formula & symmetry & method & result \\
\hline
rock-salt rubidium hydride & - & PBE & GH 8.62 GPa; Hill-averaged Young's modulus 20.71 GPa; elastic stiffness coefficient c11 24.57 GPa; elastic stiffness coefficient c12 5.05 GPa; elastic stiffness coefficient c44 7.94 GPa \\
Be₃S₃SeZn & R3m, rhombohedral & PET-OMat-S (machine-learned potential) & GH 51.09 GPa; Hill-averaged Young's modulus 126.1 GPa; elastic stiffness coefficient c11 148.3 GPa; elastic stiffness coefficient c12 43.66 GPa; elastic stiffness coefficient c13 37.08 GPa; elastic stiffness coefficient c33 181.4 GPa \\
In2SiF6 & Fm-3m & SevenNet-0 (machine-learned potential) & GH 2.56 GPa; Hill-averaged Young's modulus 7.38 GPa; elastic stiffness coefficient c11 26.60 GPa; elastic stiffness coefficient c12 17.59 GPa; elastic stiffness coefficient c44 1.72 GPa; Hill-averaged Poisson ratio 0.440 \\
half-Heusler RuSbTa & - & PBE & GH 70.64 GPa; Hill-averaged Young's modulus 187.1 GPa; elastic stiffness coefficient c11 268.8 GPa; elastic stiffness coefficient c12 131.6 GPa; elastic stiffness coefficient c44 72.02 GPa \\
CaMgNb₂P₄ & P4/mmm, tetragonal & MACE-MPA-0 (machine-learned potential) & GH 52.88 GPa; Hill-averaged Young's modulus 132.8 GPa; elastic stiffness coefficient c11 204.4 GPa; elastic stiffness coefficient c12 28.40 GPa; elastic stiffness coefficient c13 25.46 GPa; elastic stiffness coefficient c33 248.7 GPa \\
GeMoSi₅W₂ & Cm, monoclinic & PET-OMAD-S (machine-learned potential) & GH 159.7 GPa; Hill-averaged Young's modulus 380.8 GPa \\
Cu2AlGaO4 & P-3m1 & MACE-MPA-0 (machine-learned potential) & GH 64.24 GPa; Hill-averaged Young's modulus 168.8 GPa; elastic stiffness coefficient c11 232.9 GPa; elastic stiffness coefficient c12 79.46 GPa; elastic stiffness coefficient c13 86.84 GPa; elastic stiffness coefficient c33 445.0 GPa \\
CoFe₂In & P4/mmm, tetragonal & PET-OMat-S (machine-learned potential) & GH 53.43 GPa; Hill-averaged Young's modulus 141.6 GPa; elastic stiffness coefficient c11 169.0 GPa; elastic stiffness coefficient c12 139.0 GPa; elastic stiffness coefficient c13 100.9 GPa; elastic stiffness coefficient c33 195.5 GPa \\